Calculated properties

formula; space group; case; functional; remark; result
BiGaSe3; P21/m; (110) surface, 13.9 Å film; GGA-PBEsol; -; electron affinity (EA) 4.67 eV
MoSi2-type Ti₂Pd; -; -; AM05; doubtful: it includes the strain energy of another functional's geometry; enthalpy of formation -0.46 eV atom⁻¹
Ag4Al5; P-1; Li substituting for Ag (site 1 of 2), 1 in 16; r²SCAN+D3(BJ)-ATM; doubtful: it includes the strain energy of another functional's geometry; ΔE_sub -0.44 eV
FeCoNi; Imm2; Al substituting for Ni, 1 in 9; GGA-PBEsol; -; "unit-cell parameter a 2.448 angstrom; unit-cell edge length b 3.533 angstrom; c-axis lattice parameter 7.451 angstrom; average bond length at the dopant site (12 nearest neighbors) 2.513 angstrom; change in average atomic volume 0.483 %"
CaMg₃Cu₃(0001) surface; P6₃/m; 4.2 Å film; r²SCAN+D3(BJ)-ATM; -; E_surf 1.04 J/m2
TiNb3S8; P-3m1; -; PET-MAD-S 1.6 (machine-learned potential); doubtful: it includes the strain energy of another functional's geometry; enthalpy of formation -1.28 eV atom⁻¹
HfTiSi2; C2; -; SevenNet-0 (machine-learned potential); -; Θ_D (elastic) 379.8 K
Fe3As; P63/mmc; (0001) surface, 6.3 Å film; r²SCAN+rVV10; -; electron work function 4.59 eV
Pt₄Cu₂Al₉; P1̄; point defect Ag(Cu), 1 in 4; GGA-PBEsol; -; density of states within about 0.4 eV of the Fermi energy 0.214 states/eV per atom
CoGe2; C2/m; (100) surface, 7.2 Å film; SOGGA; doubtful: it includes the strain energy of another functional's geometry; E_surf 1.38 J/m2
CdHg2S3; C2; neutral Cu interstitial, 24-atom cell; HSE06+D3(BJ); -; "theoretical widest band gap in the vicinity of the Fermi level 1.045 eV; theoretical HOMO-LUMO energy gap ΔE_HL 0.000 eV"
In₂GaAlO₆; P1; -; GGA-PBEsol; doubtful: it relaxed to a cell whose proportions differ from the given one's by over 8%; volume per atom 11.7 Å3/atom
TiWSi; Pnma; neutral Si-on-W antisite, 24-atom cell; GGA-PBEsol; -; density of states within about 0.4 eV of the Fermi energy 0.473 states/eV per atom
Sc6PdSi2; P31m; Bi substituting for Si, 1 in 6; PET-OMat-S (machine-learned potential); doubtful: the cells may differ in a second way, such as a distortion that only some of them made, so their differences needn't come from the stated change; ΔE_sub 0.36 eV
TlAsTe₂; R3m; -; GGA-PBEsol; -; "G_H 19.99 GPa; Hill-averaged Young's modulus 51.24 GPa; elastic stiffness constant C11 64.41 GPa; elastic stiffness constant C12 25.18 GPa; elastic stiffness constant C13 27.93 GPa; elastic stiffness constant C33 61.28 GPa"
CdZn₃O₄; R3̄m; point defect V(Zn) (q = 0) (site 1 of 2), 32-atom cell; r²SCAN; -; "net spin magnetic moment per cell 2 Bohr magnetons; largest local magnetic moment (spin contribution) 0.170 Bohr magnetons"
CdZn₄S₄Se(100) surface; I4̄m2; 3.9 Å film; GGA-PBEsol; -; theoretical direct gap E_g,dir 2.365 eV
BaPd2Au; R-3m; (11-20) surface, 4.6 Å film; r²SCAN+SOC; -; electron work function 3.81 eV
Ti3InN; C2/m; -; PET-OMAD-S (machine-learned potential); -; minimum optical phonon frequency ω_min at the Γ point (imaginary modes negative) 107.6 cm^-1
GaAl₄AsSb₄; Imm2; -; HSE; -; theoretical band-gap energy 1.30 eV
ZrTaC₂(100) surface; P4/nmm; 9.6 Å film; r²SCAN; -; electron work function 3.47 eV
Pd₇Cu₅(100) surface; C2/m; 3.6 Å film; GGA-PBEsol; -; E_surf 1.98 J/m2
Nb₂Co₃Sn(101̄0) surface; P6₃/mmc; 8.6 Å film; HSE; doubtful: it includes the strain energy of another functional's geometry; E_surf 2.46 J/m2
TiTa₅(100) surface; P2₁/m; 10.7 Å film; HISS; doubtful: it includes the strain energy of another functional's geometry; E_surf 3.11 J/m2
HfV₂P(100) surface; Cmcm; 8.3 Å film; GGA-PBEsol; -; electron work function 3.65 eV
GeS; R3m; O substituting for S, 1 in 16; LDA; -; ΔE_sub -0.95 eV
Y₂ScGe₂(100) surface; P4/mbm; 3.6 Å film; SevenNet-0 (machine-learned potential); -; E_surf 1.28 J/m2
HfCoAl₅; P4/mmm; point defect V(Hf) (q = 0), 28-atom cell; HSE12s; -; density of states within about 0.4 eV of the Fermi energy 0.263 states/eV per atom
Ir₄Cu(101) surface; I4/m; 6.4 Å film; HSEsol; -; electron work function 4.90 eV
In₂Ga₃As₂Sb₃(010) surface; Imm2; 8.6 Å film; HSE; -; electron affinity (EA) 3.89 eV
Zr5AlC2; P-6m2; neutral Al vacancy, 32-atom cell, from the pure elements; r²SCAN; -; defect formation energy 2.54 eV
Nb₈Al; Fmmm; point defect V(Al) (q = 0), 36-atom cell; GGA-PBEsol; -; density of states within about 0.4 eV of the Fermi energy 1.103 states/eV per atom